DFT results

| formula | symmetry | case | method | result |
|---|---|---|---|---|
| SiI2Br | Pnma | (021) surface | r2SCAN+rVV10 | γ_surf 0.12 J m-2 |
| Fe13Co2 | C2/m | - | r²SCAN | largest atomic magnetic moment 2.86 μ_B; magnetization 2.54 T; Fermi-level spin polarization magnitude 63 %; energy gain of the FM state over the most stable alternative spin configuration 106 meV per magnetic atom |